Compound & Space group & Case & Functional & Remark & Result & lab value \\
\hline
Bi$_3$InSeTe$_5$ & No. 8 & - & DFT (r2SCAN) & - & mean distance from the In site to its 6 nearest neighbours 3.037 Å & - \\
Ga-I & - & - & PET-OMAD-S (machine-learned potential) & - & lowest optical phonon at the zone centre (negative if imaginary) 72.51 cm⁻¹ & - \\
IrCo$_3$Si$_4$ & No. 146 & (0001)-plane biaxial strain: -1% & MACE-MPA-0 (machine-learned potential) & - & lowest optical phonon at the zone centre (negative if imaginary) 129.5 cm⁻¹ & - \\
SnIn$_2$Se$_4$ & No. 119 & - & PET-OMat-S (machine-learned potential) & without LO-TO splitting & highest zone-center phonon 206 cm-1 & - \\
Fe$_2$Co$_3$MnNi$_2$ & No. 47 & - & DFT-PBEsol & - & magnetic moment 1.77 μB/atom & - \\
Ga3AlP4 & Cm & -1% biaxial strain in the (010) plane & DFT (r2SCAN) & - & hole mass (harmonic mean over directions) 0.274 m_e; energy relative to the unstrained cell 2.655 meV/atom; mean in-plane stress, positive in tension -2.009 GPa & - \\
V$_2$RuFe & No. 123 & - & DFT-PBEsol & - & magnetic moment 0.31 μB/atom & - \\
InGa3Se2S2 & P3m1 & -2.25% biaxial strain in the (0001) plane & MACE-MPA-0+D3(BJ) (machine-learned potential) & - & volume 23.8 Å³/atom & - \\
CsRbFe4As4 & C2/m & spins ferromagnetic & DFT-PBEsol & - & magnetic moment 0.28 μB/atom & - \\
BaSrCoNiO$_5$ & No. 47 & (100)-plane biaxial strain: -3% & DFT-PBE & - & density of states within about 0.2 eV of the Fermi level 0.736 states/eV per atom; spin polarisation near the Fermi level -77.41 %; largest spin moment on one atom 2.284 μB; energy relative to the unstrained cell 14.72 meV/atom; mean in-plane stress, positive in tension -6.143 GPa & - \\
MgCd$_2$TeO$_6$ & No. 225 & - & DFT-PBEsol & - & formation energy -1.26 eV/atom & - \\
Sc5Al3N8 & R-3m & at 12 GPa & DFT-PBEsol & - & volume 9.6 Å³/atom & - \\
Ba$_3$Sn$_3$SiGe$_2$ & No. 155 & - & PBE+D3 & - & computed band gap 0.00 eV & - \\
InScO3 & R-3c & - & DFT-PBEsol & - & volume 12.3 Å³/atom & - \\
NbSSe & - & 2D sheet, uniaxial strain ε$_{yy}$ = +1.5%, y in-plane and ⊥ shortest lattice vector & DFT (LDA) & doubtful & work function 5.89 eV & - \\
ordered K$_{0.5}$Na$_{0.5}$HSe & No. 6 & - & revPBE & doubtful: it includes the strain energy of another functional's geometry & formation energy -0.67 eV/atom & - \\
CuSn$_4$AuBi$_4$ & No. 5 & - & DFT-PBE & - & lattice constant a 6.680 Å; lattice constant b 12.66 Å; lattice constant c 6.607 Å; density 9.338 g/cm³; mean distance to the nearest neighbour 2.889 Å; β of the conventional cell 90.01 ° & - \\
ordered CdS$_{0.5}$Se$_{0.5}$ & No. 156 & - & DFT-PBEsol & - & density 5.263 g/cm³; mean distance to the nearest neighbour 2.567 Å; lattice constant a 4.215 Å; lattice constant c 20.67 Å; mean distance from the Cd site to its 4 nearest neighbours 2.583 Å & - \\
ScNbC$_2$ & No. 123 & - & MACE-MPA-0 (machine-learned potential) & - & lowest optical phonon at the zone centre (negative if imaginary) 155.1 cm⁻¹ & - \\
Ba$_2$ScTaO$_6$ & No. 25 & ε = +3% along [100], all other strain components zero & DFT-PBEsol & - & energy relative to the unstrained cell 11.15 meV/atom; uniaxial stress, positive in tension 8.534 GPa & - \\
CoSi & No. 225 & - & SevenNet-l3i5 (machine-learned potential) & - & energy relative to the P213 structure 690.4 meV/atom & - \\
VSiC$_2$ & No. 156 & - & PW91 & - & density of states within about 0.2 eV of the Fermi level 0.434 states/eV per atom & - \\
NiAs-type MoN & No. 194 & (11-20)-plane biaxial strain: +0.75% & PW91 & - & computed band gap 0.00 eV & unstrained MoN (phase not stated): band gap = 0 eV (a metal, no gap) \\
Mg$_3$CTe & No. 221 & (001)-plane biaxial strain: -0.8% & DFT-PBEsol & - & volume 17.6 Å³/atom & - \\
MoSeTe & No. 187 & (0001)-plane biaxial strain: -0.75% & PBE+D3(BJ) & - & volume 21.6 Å³/atom & - \\
La$_2$F$_3$Br$_3$ & No. 174 & - & DFT-PBEsol & - & elastic constant C33 104.2 GPa; elastic constant C44 6.72 GPa & - \\
Ti$_4$C$_3$ & No. 166 & (10-10)-plane biaxial strain: +1.5% & GFN1-xTB (tight binding) & doubtful: it relaxed to a cell whose proportions differ from the given one's by over 8% & energy relative to the unstrained cell 1.739 meV/atom; mean in-plane stress, positive in tension 1.557 GPa & - \\
Sr$_2$TiIrS$_6$ & No. 87 & external pressure of 6 GPa & DFT-PBE & - & lattice constant a 6.164 Å; lattice constant c 10.29 Å; density 5.161 g/cm³; mean distance to the nearest neighbour 2.465 Å; shortest distance from Ir to its first shell of neighbours 2.326 Å; longest distance from Ir to its first shell of neighbours 2.482 Å & - \\
GeSnO$_3$ & No. 221 & - & DFT-PBE & - & density 5.959 g/cm³; mean distance to the nearest neighbour 2.196 Å; lattice constant a 4.055 Å; mean distance from the Ge site to its 12 nearest neighbours 2.868 Å & - \\
Bi$_2$S$_3$ & - & 2D sheet & DFT (LDA) & - & electron effective mass 0.14 m_e & - \\
CaCu5-type LaNi$_5$ & - & - & DFT (r2SCAN) & - & magnetic moment 0.28 μB/atom & - \\
GeP & - & sheet & r2SCAN+D3(BJ) & - & ionization potential 5.86 eV & - \\